First-principles data

1. Al4As2O9 [Pbam]: HSE calculated electronic band gap 5.2 eV